crystal, symmetry, theory, mean Bader charge (Yb) [e], mean Bader charge (Ni) [e], mean Bader charge (Ge) [e]
orthorhombic YbNiGe, "Pnma, no. 62", r2SCAN, 1.38, -0.60, -0.79